First-principles data

SiOCH, modeled as methylated amorphous SiO<sub>2</sub> with 2.8 Si-CH<sub>3</sub> and 1.4 OH per nm², reaction [C4H11O3Si]* + Ru(tmm)(CO)3 → [C4H11O3Si]Ru(tmm)(CO)2* + CO (Ru(tmm)(CO)3 = tricarbonyl(trimethylenemethane)ruthenium) at a full inhibitor layer of butyltrihydroxysilane (bound by Si(nBu)(OH)3 → SiC4H11O3* + H*; 2.8 per nm²), in-plane cell area 1.45 nm², pressure of the gas 10 Pa by transition-state theory on r²SCAN+rVV10 (remark: not checked against measurements; one patch of a glass that a learned potential made; the slab may have a lower form; with estimated vibrations) => Arrhenius activation energy of desorption of the gaseous product (250 °C) 0.11 eV, log10 of the prefactor of desorption of the gaseous product in s⁻¹ (250 °C) 14.0, log10 of the rate constant of desorption of the gaseous product in s⁻¹ (250 °C) 13.0
β-Si3N4(0001) with 6.0 OH and 6.0 NH per nm², reaction O-H* + HfCl4 → O-HfCl3* + HCl, 1.50 nm² cell, gas at 10 Pa by transition-state theory on ωB97M-V//r²SCAN+rVV10 (remark: not checked against measurements; the slab has a lower form) => Arrhenius activation energy of desorption of the gaseous product (250 °C) 0.31 eV, log10 of the rate constant of desorption of the gaseous product in s⁻¹ (250 °C) 11.7
amorphous TiO<sub>2</sub> surface with an OH density of 4.1 nm⁻², reaction O-H* + Ru(EtCp)(NC4H4) → O-Ru(EtCp)* + pyrrole (Ru(EtCp)(NC4H4) = (ethylcyclopentadienyl)(pyrrolyl)ruthenium), in-plane cell area 1.46 nm², pressure of the gas 10 Pa by transition-state theory on HSE06-D3(BJ)//r²SCAN+rVV10 (remark: not checked against measurements; one patch of a glass that a learned potential made; with estimated vibrations) => Arrhenius activation energy of desorption of the gaseous product (250 °C) 0.82 eV, log10 of the rate constant of desorption of the gaseous product in s⁻¹ (250 °C) 8.4
amorphous HfO2 with 6.7 OH per nm², reaction OH* + Si(nBu)(OH)3 → C4H11O3Si* + H2O (Si(nBu)(OH)3 = butyltrihydroxysilane), 1.19 nm² cell, gas at 10 Pa by transition-state theory on ωB97M-V//r²SCAN+rVV10 (remark: not checked against measurements; one patch of a glass that a learned potential made; with estimated vibrations) => Arrhenius activation energy of desorption of the gaseous product (250 °C) 1.07 eV, log10 of the rate constant of desorption of the gaseous product in s⁻¹ (250 °C) 6.2